Calculated properties

HSE06+D3 predicts that orthorhombic silicon(IV) sulfide [Ibam, #72] has a theoretical least direct gap of 4.24 eV, a density of 2.20 g/cm³ and an energy above competing phases of 9 meV/atom. When SiS2 (Ibam) is measured, the density is 2.02 g/cm³ (orthorhombic). r2SCAN with independent particles and HSE06's gap, where absorption reaches 1 per μm gives ordered HgTa0.5Nb0.5O3 [P3, #143] (remark: by direct transitions alone, 0.36 eV above the indirect gap) a photon energy at which absorption reaches 1 per μm of 3.60 eV. r2SCAN+rVV10 with the gap of HSE06, with independent particles gives Ca3 Pb1 Te4 [Pm-3m, #221] a film's extinction coefficient k at 248 nm of 2.02 and a film's refractive index n at 248 nm of 2.48. Boltzmann equation in r2SCAN+U predicts that Cr2O3 (chromium sesquioxide) [Immm, #71] (temperature: 300, grain: 20) (remark: without scattering by spins) has a mean lattice thermal conductivity at 300 K by the Boltzmann equation in r2SCAN+U of 71.69 W/(m K), a lattice thermal conductivity in its worst direction at 300 K by the Boltzmann equation in r2SCAN+U of 53.99 W/(m K), a ratio of the best direction's lattice thermal conductivity to the worst's at 300 K by the Boltzmann equation in r2SCAN+U of 1.84 and a mean lattice thermal conductivity in r2SCAN+U at 300 K in grains of 20 nm of 16.1 W/(m K). Experiment gives Cr2O3 (R-3c) a thermal conductivity of 0.04 W/(cm K) (solid near melting point). an independent-particle absorption spectrum (r2SCAN+D4, shifted to HSE06's gap) predicts that Ga1 Ge1 Se1 [R-3m, #166] has a theoretical height of the onset of absorption above the band gap of 0.14 eV, a birefringence at 589 nm of 0.014 and a refractive index at 589 nm of 3.35. r2SCAN+rVV10, from the optical spectrum gives Li2 O3 Ta1 [Immm, #71] a plasma energy of the free electrons of 4.06 eV. DFT (r2SCAN) predicts that Al4 Ga1 Zn3 [P3m1, #156] has a volume of 15.5 Å³/atom. DFT (r2SCAN) gives KHg [P-1] a phonon-limited resistivity at 300 K along the best direction in r2SCAN of 30.87 μΩ cm, a ratio of the highest to the lowest resistivity by direction in r2SCAN of 2.38, a phonon-limited resistivity at 77 K by Ziman's formula in r2SCAN of 10.89 μΩ cm, a rise of the phonon-limited resistivity with temperature at 300 K in r2SCAN of 0.336 % per K, a Drude lifetime of the electrons at 300 K in r2SCAN of 17.0 fs and a plasma energy in r2SCAN of 2.54 eV.